First-principles data

At the HSE06+D3(BJ) level, C10H8BrN3O2 (P21/m) (+1% biaxial strain in the (001) plane) shows a calculated smallest direct gap of 3.372 eV.
According to MACE-MPA-0 (machine-learned potential), Mg3HfTi2Cu6 (Cmmm) (remark: without LO-TO splitting) has a top zone-centre optical mode of 242 cm-1.
At the LDA+U level, Ba2Sc3GaO8 (No. 143) (remark: doubtful) shows a direction-averaged hole mass mh (harmonic mean) of 4.393 mₑ.
At the SOGGA11 level, MgNiAg4Si2S8 (No. 38) shows a magnetization M of 0.12 Bohr magnetons per atom.
At the MACE-MPA-0 (machine-learned potential) level, La2LuAg (No. 139) shows a B0 of 33 GPa.
According to rev-vdW-DF2, Se (elemental selenium) (No. 15) ((001) in-plane biaxial strain of +0.5%) has a me* of 0.65 mₑ.
According to TASK, Fe2P2O7 (iron(II) diphosphate) (No. 12) (+0.5% [010] uniaxial strain) has a magnetization M of 0.73 Bohr magnetons per atom.
At the MACE-MPA-0 (machine-learned potential) level, Mn2FePtCo2 (No. 99) shows an elastic stiffness constant C44 of 123.5 GPa, a ν (Hill average) of 0.332, a longitudinal acoustic velocity (polycrystalline average) of 5.154 km/s, a vt (polycrystal) of 2.584 km/s and a Debye temperature (elastic) of 368.3 K.